Calculated properties

Task: estimate the GGA-PBE result for Co3FeMnPd3 in P4mm, #99.
Answer: ρ_calc 9.551 g/cc, average nearest-neighbor distance 2.525 Å, a-axis length 3.846 Å, c-axis lattice parameter 7.133 Å and ⟨d_NN⟩ (Pd site, 12-fold coordination) 2.723 Å